BEEF-vdW on rev-vdW-DF2 geometries gives an ordered monolayer of the phosphonic acid C11H23O3P (R-PO(OH)2 → RPO3H* + ½ H2, R = undec-10-enyl) on bare Cu(100) surface (4.51 × 10¹⁴ molecules/cm², 2 per cell) (remark: not checked against measurements) a reaction energy per molecule (from the uncoated surface and the gas, negative if favourable) of -1.93 eV and a work function of the uncoated surface of 4.73 eV. BEEF-vdW on rev-vdW-DF2 geometries gives an ordered monolayer of the carboxylic acid C19H38O2 (R-COOH → RCOO* + H*, R = octadecyl, H* on a surface anion) on bare rutile TiO2(110) (2.61 molecules per nm², 1 per cell) (remark: not checked against measurements; sensitive to the slab's thickness) a reaction energy per molecule (from the uncoated surface and the gas, negative if favourable) of -2.45 eV. r2SCAN+rVV10 on rev-vdW-DF2 geometries gives an ordered monolayer of the sulfonic acid C8H18O3S (R-SO3H → RSO3* + H*, R = octyl, H* on a surface anion) on bare monoclinic ZrO2(001) (2.48 molecules per nm², 2 per cell) (remark: not checked against measurements; the surface may rebuild to a lower form; includes a rearrangement of the surface) a reaction energy per molecule (from the uncoated surface and the gas, negative if favourable) of -3.69 eV. rev-vdW-DF2 gives an ordered monolayer of the thiol C11H25NS (R-SH → RS* + ½ H2, R = 11-aminoundecyl) on bare Ni(111) (5.5 molecules per nm², 2 per cell) (remark: not checked against measurements) a reaction energy per molecule (from the uncoated surface and the gas, negative if favourable) of -2.65 eV, a reaction energy per area (from the uncoated surface and the gas, negative if favourable) of -14.6 eV/nm² and a work function of the uncoated surface of 5.37 eV. optB88-vdW on rev-vdW-DF2 geometries gives an ordered monolayer of the alcohol C10H5F17O (R-OH → RO* + ½ H2, R = 1H,1H,2H,2H-perfluorodecyl) on bare Mo(110) surface (2.38 × 10¹⁴ molecules/cm², 1 per cell) (remark: not checked against measurements) a reaction energy per molecule (from the uncoated surface and the gas, negative if favourable) of -2.85 eV. BEEF-vdW on rev-vdW-DF2 geometries predicts that an ordered monolayer of the phosphonic acid C8H19O3P (R-PO(OH)2 → RPO3H* + ½ H2, R = octyl) on bare WC(0001), ending in W (4.55 × 10¹⁴ molecules/cm², 1 per cell) (remark: not checked against measurements) has a reaction energy per molecule (from the uncoated surface and the gas, negative if favourable) of -2.82 eV and a work function of the uncoated surface of 5.09 eV. optB88-vdW on rev-vdW-DF2 geometries gives an ordered monolayer of the thiol C12H26S (R-SH → RS* + ½ H2, R = dodecyl) on bare Nb(110) surface (3.72 × 10¹⁴ molecules/cm², 2 per cell) (remark: not checked against measurements) a reaction energy per molecule (from the uncoated surface and the gas, negative if favourable) of -3.98 eV. BEEF-vdW on rev-vdW-DF2 geometries predicts that an ordered monolayer of the sulfonic acid C18H38O3S (R-SO3H → RSO3* + ½ H2, R = octadecyl) on bare Ir(111) surface (4.49 × 10¹⁴ molecules/cm², 2 per cell) (remark: not checked against measurements; a thicker slab probably binds a little more strongly) has a reaction energy per molecule (from the uncoated surface and the gas, negative if favourable) of -1.61 eV. r2SCAN+rVV10 on rev-vdW-DF2 geometries gives an ordered monolayer of the thiol C6HF5S (R-SH → RS* + ½ H2, R = pentafluorophenyl) on unfunctionalized NiAl(110) (4.33 × 10¹⁴ molecules/cm², 2 per cell) (remark: not checked against measurements) a reaction energy per molecule (from the uncoated surface and the gas, negative if favourable) of -1.52 eV and a work function of the uncoated surface of 4.86 eV. rev-vdW-DF2 predicts that an ordered monolayer of the sulfonic acid C6H6O3S (R-SO3H → RSO3* + ½ H2, R = phenyl) on unfunctionalized TiN(100) (4.48 × 10¹⁴ molecules/cm², 2 per cell) (remark: not checked against measurements) has a reaction energy per molecule (from the uncoated surface and the gas, negative if favourable) of -2.68 eV, a reaction energy per area (from the uncoated surface and the gas, negative if favourable) of -12.0 eV/nm² and a work function of the uncoated surface of 3.18 eV. r2SCAN+rVV10 on rev-vdW-DF2 geometries predicts that an ordered monolayer of the amine C10H6F17N (R-NH2 → RNH2*, R = 1H,1H,2H,2H-perfluorodecyl) on bare RuAl(110) (2.66 molecules per nm², 1 per cell) (remark: not checked against measurements; r2SCAN+rVV10's magnetism here may be an artefact) has a reaction energy per molecule (from the uncoated surface and the gas, negative if favourable) of -2.01 eV and a work function of the uncoated surface of 4.81 eV. optB88-vdW on rev-vdW-DF2 geometries predicts that an ordered monolayer of the thiol C18H38S (R-SH → RS* + ½ H2, R = octadecyl) on bare Ta(110) surface (4.35 × 10¹⁴ molecules/cm², 1 per cell) (remark: not checked against measurements) has a reaction energy per molecule (from the uncoated surface and the gas, negative if favourable) of -4.72 eV. r2SCAN+rVV10 on rev-vdW-DF2 geometries gives an ordered monolayer of the phosphonic acid C12H24F3O3P (R-PO(OH)2 → RPO3H* + ½ H2, R = 12,12,12-trifluorododecyl) on bare Ag(111) (3.47 molecules per nm², 1 per cell) (remark: not checked against measurements) a reaction energy per molecule (from the uncoated surface and the gas, negative if favourable) of -2.31 eV and a work function of the uncoated surface of 4.56 eV. r2SCAN+rVV10 on rev-vdW-DF2 geometries predicts that an ordered monolayer of the alcohol C4H10O (R-OH → RO* + H*, R = butyl, H* on a surface anion) on unfunctionalized RuO2(110) (3.4 × 10¹⁴ molecules/cm², 2 per cell) (remark: not checked against measurements; r2SCAN+rVV10's magnetism here may be an artefact; without spin, though the layer may be magnetic) has a reaction energy per molecule (from the uncoated surface and the gas, negative if favourable) of -2.07 eV. rev-vdW-DF2 predicts that an ordered monolayer of the carboxylic acid C7H5F9O2 (R-COOH → RCOO* + ½ H2, R = 1H,1H,2H,2H-perfluorohexyl) on bare Al(111) surface (2.42 × 10¹⁴ molecules/cm², 1 per cell) (remark: not checked against measurements; a thicker slab binds a little more weakly) has a reaction energy per molecule (from the uncoated surface and the gas, negative if favourable) of -2.19 eV and a reaction energy per area (from the uncoated surface and the gas, negative if favourable) of -5.3 eV/nm².